- tetragonal SrTiO3 in I4/mcm, Mo_Ti, charge +2, atom: Ti with 6 O at 1.93 to 1.98 Å, 5.5 Å from the defect: HSE06 ΔSCF on r2SCAN geometries (remark: such values missed their lab check, which had only other elements) Ti 2p core-level shift relative to the perfect crystal 0.06 eV